First-principles data

Within r²SCAN+rVV10, SrPdGa3 in Cmcm, orthorhombic is found to have a density of 6.75 g/cm³, an energy above competing phases of -30 meV/atom, a cohesive energy of 3.76 eV/atom and a states at Fermi level of 0.26 per eV per atom. Within r2SCAN meta-GGA, Nb2CuSi2 in Immm, orthorhombic is found to have a volume of 14.5 Å³ per atom. Within r²SCAN+rVV10, Cs2Hg6S7 in P42nm is found to have a net moment of 0.00 μB per atom. Within r2SCAN meta-GGA, Mg4Sb2O9 in P-1, triclinic is found to have a volume of 10.8 Å³ per atom. Within r2SCAN meta-GGA, LaYIn6 in P4/mmm is found to have an energy of formation of -0.56 eV per atom. Within r2SCAN meta-GGA, the (011) surface plane of NiMn2S4 in Imma, orthorhombic is found to have a surface energy of 0.76 J/m². The V_O (q = 0) defect in tetragonal SrWO4 (oxygen chemical potential at its upper limit) was studied in r2SCAN meta-GGA, where its defect formation energy equals 5.71 eV. Ca3AlAs3 in Pnma, orthorhombic was studied in r2SCAN meta-GGA, where its energy of the cheapest swap of two unlike atoms equals 1.94 eV. The (100) surface plane of Ba3Nb4O12 in P4/mmm, tetragonal was studied in r2SCAN meta-GGA, where its surface energy equals 0.93 J/m². The (0001) surface plane of SrMg5 in P6/mmm, hexagonal was studied in r2SCAN meta-GGA, where its surface energy equals 0.73 J/m². AgAl5 in P-3m1, trigonal was studied in r2SCAN meta-GGA, where its spin polarisation of the current, negative for the minority spin equals 0.00 %, its lowest plasma frequency of any direction equals 7.66 eV, its highest plasma frequency of any direction equals 9.08 eV, its resistivity times mean free path equals 8.0 10⁻¹⁶ Ω m², its resistivity times mean free path, along the best axis equals 7.4 10⁻¹⁶ Ω m² and its resistivity times mean free path, along the worst axis equals 9.8 10⁻¹⁶ Ω m². Mg2SnSe4 in Pnma was studied in HSE06 hybrid DFT, where its calculated band gap equals 2.35 eV. Within r2SCAN meta-GGA, Ti3C2 in P-3m1, trigonal is found to have a density of 4.61 g/cm³, a cohesive energy of 6.70 eV/atom and a states at Fermi level of 0.589 per eV per atom. Eu5Rh2 in C2/c, monoclinic was studied in r²SCAN+rVV10, where its bulk modulus equals 38 GPa. Within r²SCAN+U, Ca7Ni12VO32 in P1 is found to have a shear modulus of 55 GPa and a Young's modulus of 145 GPa. The (100) surface plane of CaSbS2Br in C2/m, monoclinic was studied in r²SCAN+rVV10, where its surface energy equals 0.36 J/m². Within r2SCAN meta-GGA, the (010) surface plane of LaP2 in Cc, monoclinic (remark: on (010), next to La and P) is found to have a barrier to splitting adsorbed H2 in r2SCAN of 0.16 eV, a barrier to splitting gaseous H2 in r2SCAN of 0.02 eV, an energy of H2's fragments side by side in r2SCAN of -0.22 eV and a transition-state energy for splitting H2 in r2SCAN of 0.02 eV. Cd8Si8Sb15P in C2, monoclinic was studied in HSEsol, where its energy of formation equals 0.01 eV per atom. Within r²SCAN+rVV10, NaLiBi in Pmmn, orthorhombic is found to have a net moment of 0.00 μB per atom. Within r2SCAN meta-GGA, the (10-11) surface plane of Zr5Si3B in P6_3/mcm, hexagonal is found to have a work function of 3.20 eV. The Ge_i defect in SiS2 in P2_1/c, monoclinic was studied in the study of a defect in DD-RSH-CAM (with r²SCAN+rVV10's lattice and size correction), where its defect's donor level by DD-RSH-CAM, below the conduction-band bottom equals 2.83 eV, its defect's acceptor level by DD-RSH-CAM, above the valence-band top equals 4.20 eV and its defect's deepest level by DD-RSH-CAM, from the nearer band edge equals 2.18 eV. Within r²SCAN+rVV10, SeOF2 in Pca2_1, orthorhombic is found to have a density of 3.59 g/cm³, an energy above competing phases of -40 meV/atom and a cohesive energy of 3.30 eV/atom. Within r²SCAN+rVV10, I3Br in P-1, triclinic is found to have a calculated band gap of 1.49 eV. Within the study of a defect (r²SCAN+rVV10, against HSE06's band edges, with one trapped carrier's self-interaction removed), the As_Te defect in ordered ZnTe0.75Se0.25 in P-43m, cubic is found to have a defect's formation energy in mid-gap, under the growth that favours it of 0.00 eV.